First-principles data

| Compound | System | Theory | Remark | Proportion of sites with equilibrium charge state +2 [%] |
|---|---|---|---|---|
| O vacancy in low-density a-InGaZnO4 (density 5.24 g/cm³) | E_F = E_C, 32 sampled sites capable of trapping electrons | HISS | a learned potential made the glass; not checked against measurements | 9 |